Computed values

Q: What does r²SCAN give for Li4O6OsSc [C2]?
A: The electron mass (at 4° from a) is 3.5 m_e, the electron mass (along b) is 11 m_e and the electron mass (at 4° from the normal to the ab plane) is 13 m_e.

Q: What does r²SCAN give for BrCu6PS5 [R3c]?
A: The electron mass (in the ab plane) is 0.69 m_e and the electron mass (along c) is 0.46 m_e.

Task: estimate the r²SCAN result for RhP3O9 [P-1].
Answer: electron mass (at 16° from the normal to the ab plane) 5.8 m_e, electron mass (at 30° from the normal to the bc plane) 10 m_e and electron mass (at 12° from [1−10]) 19 m_e

Task: estimate the r²SCAN result for α-S3Tb2.
Answer: electron mass (along b) 0.36 m_e, electron mass (along c) 0.39 m_e and electron mass (along a) 0.42 m_e

Q: What does r2SCAN+rVV10 give for C9H14Br4 [P-1]?
A: The electron mass (at 15° from the normal to the bc plane) is 7.4 m_e and the electron mass (at 14° from b) is 11 m_e.

Q: What does r²SCAN give for Na2UW2O10 [P-1]?
A: The electron mass (along b) is 6.8 m_e.

Q: What does r2SCAN+rVV10 give for BrGdI [Pm]?
A: The electron mass (along b) is 0.43 m_e and the electron mass (along [10−1]) is 4.8 m_e.

Q: What does r2SCAN+rVV10 give for C22H36N6NiO2S4 [P-1]?
A: The electron mass (at 9° from [1−10]) is 4.9 m_e and the electron mass (at 17° from [11−1]) is 29 m_e.

Q: What does r2SCAN+rVV10 give for C14H19NO2 [P2_1]?
A: The electron mass (along b) is 6.0 m_e and the electron mass (along c) is 12 m_e.

Task: estimate the r²SCAN result for CaMgO6Ti2 [C2/c].
Answer: electron mass (at 11° from c) 1.7 m_e and electron mass (at 11° from the normal to the bc plane) 5.7 m_e

Task: estimate the r²SCAN result for Ca2GeN4Sn [Pmn2_1].
Answer: electron mass (along a) 0.15 m_e, electron mass (along c) 0.29 m_e and electron mass (along b) 0.32 m_e

Task: estimate the r²SCAN result for LiVF6 [C2/m].
Answer: electron mass (along b) 11 m_e, electron mass (at 19° from c) 11 m_e and electron mass (at 19° from the normal to the bc plane) 15 m_e

Q: What does r2SCAN+U+rVV10 give for CaCl6TiTl [C2/c]?
A: The electron mass (at 6° from [101]) is 4.0 m_e, the electron mass (at 30° from [10−1]) is 8.1 m_e and the electron mass (along b) is 11 m_e.

Q: What does r²SCAN give for CCeFN2 [Cmcm]?
A: The electron mass (along c) is 26 m_e, the electron mass (along b) is 31 m_e and the electron mass (along a) is 49 m_e.

Q: What does r²SCAN give for AgF6RbTc [P-31c]?
A: The electron mass (in the ab plane) is 15 m_e and the electron mass (along c) is 15 m_e.

Task: estimate the r2SCAN+U result for Ce3CmV4O16 [C222].
Answer: electron mass (along a) 0.66 m_e, electron mass (along b) 1.4 m_e and electron mass (along c) 1.4 m_e

Q: What does r²SCAN give for Na3S8Sc3Zr [R-3m]?
A: The electron mass (in the ab plane) is 0.76 m_e and the electron mass (along c) is 1.6 m_e.

Q: What does r2SCAN+rVV10 give for C11H8CdClN3S [P-1]?
A: The electron mass (at 21° from a) is 3.7 m_e and the electron mass (at 6° from b) is 11 m_e.

Task: estimate the r²SCAN result for Y2Se2S [Cmcm].
Answer: electron mass (along a) 0.44 m_e, electron mass (along b) 0.65 m_e and electron mass (along c) 0.74 m_e

Q: What does r2SCAN+rVV10 give for Ag2PbCl4 [C2/m]?
A: The electron mass (along b) is 0.54 m_e, the electron mass (at 2° from c) is 1.2 m_e and the electron mass (at 2° from the normal to the bc plane) is 1.2 m_e.

Task: estimate the r2SCAN+rVV10 result for Br12Ge5Sr [C2/m].
Answer: electron mass (along b) 0.33 m_e and electron mass (along a) 0.33 m_e

Q: What does r²SCAN give for IrNaO4Pt [Imma]?
A: The electron mass (along c) is 0.67 m_e, the electron mass (along b) is 0.74 m_e and the electron mass (along a) is 1.1 m_e.

Q: What does r2SCAN+U give for Cr3Mn3O16Ti2 [P1]?
A: The electron mass (at 19° from b) is 3.1 m_e and the electron mass (at 19° from the normal to the bc plane) is 8.7 m_e.

Q: What does r2SCAN+U give for CoCm2(SO4)2(TeO3)2 [P-1]?
A: The electron mass (at 2° from a) is 10 m_e.

Task: estimate the r2SCAN+U result for Sr2SnVO6 [P21/c].
Answer: electron mass (along b) 2.4 m_e, electron mass (along a) 2.9 m_e and electron mass (normal to the ab plane) 15 m_e

Task: estimate the r2SCAN+rVV10 result for Rb4MgCl6 [R-3c].
Answer: electron mass (in the ab plane) 0.46 m_e and electron mass (along c) 0.43 m_e

Q: What does r2SCAN+rVV10 give for C16H12CoN2O6 [P2_1/c]?
A: The electron mass (along b) is 5.0 m_e, the electron mass (normal to the ab plane) is 8.0 m_e and the electron mass (along a) is 32 m_e.

Q: What does r2SCAN+rVV10 give for Pr2Br5 [P21/m]?
A: The electron mass (along b) is 0.84 m_e, the electron mass (at 6° from [10−1]) is 3.1 m_e and the electron mass (at 23° from [101]) is 19 m_e.

Q: What does r2SCAN+rVV10 give for BaBr5CsZn [C2/c]?
A: The electron mass (at 4° from the normal to the bc plane) is 0.40 m_e, the electron mass (along b) is 0.42 m_e and the electron mass (at 4° from c) is 0.52 m_e.

Task: estimate the r2SCAN+rVV10 result for Rb2S6Sc2Sn [C2/m].
Answer: electron mass (along a) 0.48 m_e, electron mass (along b) 0.50 m_e and electron mass (normal to the ab plane) 11 m_e

Task: estimate the r²SCAN result for monoclinic BaBiO3 [C2/m].
Answer: electron mass (at 9° from the normal to the ab plane) 0.16 m_e, electron mass (at 9° from a) 0.32 m_e and electron mass (along b) 0.37 m_e

Task: estimate the r2SCAN+U result for AgCuFeO4 [C2/m].
Answer: electron mass (along b) 1.7 m_e, electron mass (along c) 3.0 m_e and electron mass (normal to the bc plane) 18 m_e